Calculated properties

crystal & space group & system & theory & remark & formation energy ΔE$_{f}$ with the Fermi level at the center of the bandgap [eV] \\
\hline
Sr6CaHf(BO3)6 & R-3 & Al on Hf's site, in the growth that favours it most & r2SCAN with HSE06 band edges & further charges may be stable & -1.18 \\
smithsonite (zinc(II) carbonate) & - & Cu replacing Zn, at the defect's most favorable μ limit & r2SCAN with HSE06 band edges & - & 0.20 \\
monoclinic Ba1 Hf2 O5 & C2/m & Nb replacing Hf, most favourable growth environment for this defect, position 4i, (x, y, z) = (0.46, 0, 0.29) & r2SCAN with HSE06 band edges & - & -0.88 \\
rhombohedral ordered PbZr$_{0.5}$Ti$_{0.5}$O$_{3}$ & R3m & Nb replacing Ti, at the defect's most favorable μ limit & r2SCAN with HSE06 band edges & further charges may be stable & -0.38 \\
M-type holmium orthotantalate & - & Co replacing Ta, at the defect's most favorable μ limit & r2SCAN with HSE06 band edges & - & 0.77 \\
celsian-type BaAl$_{2}$Ge$_{2}$O$_{8}$ & - & Ge on the Al site, Wyckoff position 8f (0.08, 0.13, 0.53), at the chemical potential limit most favorable to the defect & r2SCAN with HSE06 band edges & - & -0.48 \\
Ba2InSbO6 & Fm-3m & W on Sb's site, in the growth that favours it most & r2SCAN with HSE06 band edges & further charges may be stable; Its formation energy is below zero at every Fermi level, so either the crystal takes up this defect in bulk, or a competing phase that would limit it isn't listed & -1.82 \\
monoclinic Ba1 O8 P2 Sn1 & C2/m & Sb replacing Sn, at the defect's most favorable μ limit & r2SCAN with HSE06 band edges & - & 0.03 \\
orthorhombic Ga4 O7 Sn1 & Pmn2$_{1}$ & Cl replacing O, 4b lattice site, (x, y, z) = (0.14, 0.18, 0.65), growth limit where this defect forms most easily & r2SCAN with HSE06 band edges & - & 0.09 \\
scheelite-type calcium molybdenum oxide & - & Nb replacing Mo, at the defect's most favorable μ limit & r2SCAN with HSE06 band edges & further charges may be stable & 0.77 \\
Sr4As2O & I4/mmm & Gd on Sr's site, site 4c at 0 0.5 0, in the growth that favours it most & r2SCAN+rVV10 with HSE06 band edges & further charges may be stable & -0.51 \\
cubic Ge1 Mg6 O8 & Fm$\bar{3}$m & Ge on the Mg site, at the defect's most favorable μ limit & r2SCAN with HSE06 band edges & further charges may be stable & 1.10 \\
cubic Ca6 O8 Sn1 & Fm$\bar{3}$m & Cl replacing O, 24e (0.22, 0, 0), under optimal growth conditions for forming this defect & r2SCAN with HSE06 band edges & further charges may be stable & 0.54 \\
kyanite-type Al$_{2}$GeO$_{5}$ & - & Si replacing Al, most favourable growth environment for this defect, position 2i, (x, y, z) = (0.04, 0.32, 0.3) & r2SCAN with HSE06 band edges & - & 0.57 \\
tetragonal Ba1 O7 Pr2 Sc2 & P4$_{2}$/mnm & Mg replacing Sc, at the defect's most favorable μ limit & r2SCAN with HSE06 band edges & - & -0.50 \\
n = 2 Ruddlesden–Popper Sr$_{3}$Ti$_{2}$O$_{7}$ & - & Al replacing Ti, at the defect's most favorable μ limit & r2SCAN with HSE06 band edges & - & -0.01 \\
AgScS2 & P-3m1 & Mn on Sc's site, in the growth that favours it most & r2SCAN with HSE06 band edges & - & 0.27 \\
orthorhombic yttrium(III) fluoride & Pnma & O replacing F, 4c site at fractional coordinates (0.48, 0.25, 0.91), growth optimized for forming this defect & r2SCAN with HSE06 band edges & - & 0.77 \\
orthorhombic barium titanium oxide & - & native O interstitial, at the defect's most favorable μ limit & r2SCAN with HSE06 band edges & By its imaginary polar vibration the perfect crystal would distort at 0 K, and these numbers are for the undistorted form & 2.83 \\
orthorhombic La2 O5 Ti1 & Pnma & La on the Ti site, at the defect's most favorable μ limit & r2SCAN with HSE06 band edges & - & 0.91 \\
Ba5SrO6 & C2/m & interstitial Ba, in the growth that favours it most & r2SCAN with HSE06 band edges & further charges may be stable & 0.92 \\
gamma-BiB3O6 & P21/c & Ge on B's site, site 4e at 0.32 0.66 0.79, in the growth that favours it most & r2SCAN with HSE06 band edges & - & 1.24 \\
double perovskite Sr$_{2}$InTaO$_{6}$ & - & Ti replacing Ta, at the defect's most favorable μ limit & r2SCAN with HSE06 band edges & further charges may be stable & -0.24 \\
tetragonal ordered In$_{0.5}$Al$_{0.5}$Sb & P$\bar{4}$m2 & native Al interstitial, at the defect's most favorable μ limit & r2SCAN+rVV10 with HSE06 band edges & further charges may be stable & 1.87 \\